First-principles data

| crystal | symmetry | case | functional | remark | result |
|---|---|---|---|---|---|
| AlN | - | C_N-Si_Al pair, in the q = 0 charge state | r²SCAN | such values missed their lab check | nitrogen 1s initial-state core-level shift (CLS) in binding energy with respect to the pristine crystal, for the one atom with the lower value among 2 inequivalent types 2.3 Å from the center of the defect 0.52 eV; initial-state ΔEB(N 1s) w.r.t. perfect crystal (avg. of 2 atoms at r = 2.3 Å from defect center, higher-valued of 2 site types at this r) 0.60 eV; ΔEB(N 1s) relative to the perfect crystal (initial state, mean of 2 atoms 3.3 Å from the defect centre) -0.15 eV |
| GaN | - | V_N center, in the q = +1 charge state | r²SCAN | such values missed their lab check | N 1s BE(defective) − BE(pristine), initial state only, 9-atom mean for the lower-valued of 2 kinds of site at 3.2 Å from the defect centre 0.51 eV; initial-state ΔEB(N 1s) w.r.t. perfect crystal (avg. of 3 atoms at r = 3.2 Å from defect center, higher-valued of 2 site types at this r) 0.56 eV |
| beta-Si3N4 | P63/m | Mg on Si's site next to P on Si's site, charge -1 | r²SCAN | such values missed their lab check | initial-state shift in N 1s core-electron binding energy (ΔCEBE) from its perfect-crystal value, for a single atom 1.0 Å from the defect center -0.98 eV; initial-state shift in N 1s core-electron binding energy (ΔCEBE) from its perfect-crystal value, for a single atom 2.2 Å from the defect center 0.53 eV; initial-state shift in N 1s core-electron binding energy (ΔCEBE) from its perfect-crystal value, for a single atom 2.3 Å from the defect center 0.40 eV; nitrogen 1s initial-state core-level shift (CLS) in binding energy with respect to the pristine crystal, for the one atom with the lower value among 2 inequivalent types 2.4 Å from the center of the defect -2.22 eV; initial-state chemical shift of the nitrogen 1s binding energy, referenced to the perfect lattice, for the atom with the higher value of 2 distinct kinds lying 2.4 Å from the centre of the defect -2.10 eV; initial-state shift in N 1s core-electron binding energy (ΔCEBE) from its perfect-crystal value, for a single atom 3.0 Å from the defect center 0.40 eV |
| sinoite (Si₂N₂O) | - | O_N-V_N pair, in the q = 0 charge state | r²SCAN | such values missed their lab check | nitrogen 1s initial-state core-level shift (CLS) in binding energy with respect to the pristine crystal, for the one atom with the lower value among 2 inequivalent types 3.6 Å from the center of the defect 0.02 eV; initial-state chemical shift of the nitrogen 1s binding energy, referenced to the perfect lattice, for the atom with the higher value of 2 distinct kinds lying 3.6 Å from the centre of the defect 0.19 eV; initial-state shift in O 1s core-electron binding energy (ΔCEBE) from its perfect-crystal value, for a single atom 3.8 Å from the defect center 0.07 eV; initial-state shift in N 1s core-electron binding energy (ΔCEBE) from its perfect-crystal value, for a single atom 4.1 Å from the defect center -0.01 eV; initial-state shift in N 1s core-electron binding energy (ΔCEBE) from its perfect-crystal value, for a single atom 4.2 Å from the defect center 0.03 eV; initial-state shift in N 1s core-electron binding energy (ΔCEBE) from its perfect-crystal value, for a single atom 6.1 Å from the defect center -0.25 eV |